r²SCAN run on low-density amorphous InGaZnO4 (4.75 g/cm³), Zn atom (bonded to 4 O at 1.95 to 2.02 Å), pristine, quenched model 6 (remark: such values missed their lab check; a learned potential made the glass) finished: nuclear quadrupole coupling constant C_Q of ⁶⁷Zn = -11.5 MHz, quadrupolar asymmetry = 0.79